Q: What does DFT-PBEsol give for Co2Ni3Pd3 (P2/m)?
A: The smallest first-neighbour distance of nickel is 2.481 Å and the first-shell Ni bond distance (max.) is 2.745 Å.

Task: estimate the TASK result for YAlO2S (#99) ((001) plane strained biaxially by -3.6%).
Answer: median energy of optical excitations 9.856 eV

Q: What does DFT (LDA) give for wolframite-type MgWO4 (P2/c) (-0.5% biaxial strain in the (001) plane)?
A: The calculated electronic band gap is 3.37 eV.
In experiments on unstrained MgWO4 (wolframite, P2/c), the band gap is 4.06 eV (direct, optical absorption).

Task: estimate the DFT-HSE06 result for NaLa2TlSe3S (#6).
Answer: unit cell dimension a 7.570 Å, b 4.350 Å, c-axis lattice parameter 7.813 Å, density 5.329 g/cm³ and average nearest-neighbor distance ⟨dNN⟩ 3.008 Å

Task: estimate the PET-MAD-S 1.6 (machine-learned potential) result for Ti2S (#194).
Answer: incompressibility 125 GPa

Task: estimate the B3LYP result for YAuOS (#67) ((001) plane strained biaxially by +1%).
Answer: calculated lowest direct band-gap energy E_dir 1.719 eV

Task: estimate the DFT (LDA) result for chalcopyrite ZnSnAs2 (I-42d) (+1.6% uniaxial strain along [110]).
Answer: calculated electronic band gap 0.00 eV
As measured, unstrained ZnSnAs2 (I-42d) has a band gap of 0.7 eV.

Task: estimate the WC result for BaPdMnGa (#160).
Answer: magnetic moment 0.89 μ_B/atom

Q: What does PET-OMAD-S (machine-learned potential) give for InBN2 (#160)?
A: The lowest zone-center optical phonon frequency (negative if imaginary) is 192.8 1/cm.

Q: What does WC give for Zr3TaIn2C2 (P3m1)?
A: The mean density of states in a window of roughly ±0.2 eV centred on EF is 0.352 states/eV per atom.

Q: What does DFT-PBEsol give for Fe4Co3 (#139) (at 16 gigapascals)?
A: The unit cell dimension a is 2.738 Å, the c-axis lattice parameter is 19.23 Å, the density is 9.217 g/cm³, the average nearest-neighbor distance ⟨dNN⟩ is 2.372 Å, the smallest first-neighbour distance of cobalt is 2.370 Å and the first-shell Co bond distance (max.) is 2.377 Å.

Q: What does SevenNet-l3i5+D3(BJ) (machine-learned potential) give for indium arsenate (InAsO4) (#20)?
A: The lowest zone-center optical phonon frequency (negative if imaginary) is 45.94 1/cm.

Task: estimate the DFT-r2SCAN result for CaMnAs2 (#139) (at 1.5 gigapascals).
Answer: magnetic moment 0.00 μ_B/atom

Task: estimate the LAK result for Y2HfIr3 (#123).
Answer: calculated electronic band gap 0.00 eV

Task: estimate the optB88-vdW result for B1 silicon carbide.
Answer: calculated electronic band gap 0.00 eV
Measurements on SiC (phase not stated) find a band gap of 2.86 eV (298 K, one of two polymorphs).

Q: What does PET-OMat-S (machine-learned potential) give for BaCo2Ga2 (#139)?
A: The C44 is 26.56 GPa, the isotropic Poisson ratio (VRH) is 0.246, the longitudinal wave velocity of the polycrystalline aggregate is 3.587 km s⁻¹, the polycrystalline shear wave velocity is 2.082 km s⁻¹ and the elastic-constant Debye temperature TD is 250.9 K.